{"compound": "baddeleyite-type HfO₂", "system": "Na_Hf, overall spin moment 1 μB when the defect charge is 0, 0 μB when it is -1, metastable arrangement when it is 0", "method": "hybrid DFT (HSE06)", "remark": "from an extrapolated curve; such barriers missed their lab check, and real ones can be far lower", "nonradiative electron capture barrier in the Marcus approximation, charge state 0 before capture [eV]": 2.05}
{"compound": "Si", "system": "V_Si-Ge_Si, μ_tot(q = +1) = 1 μB, μ_tot(q = 0) = 0 μB", "method": "DFT (r2SCAN)", "remark": "the spin is unsure; a lower electronic state was found; from an extrapolated curve; such barriers missed their lab check, and real ones can be far lower", "activation barrier for capture of a hole at charge 0, Marcus model [eV]": 0.03}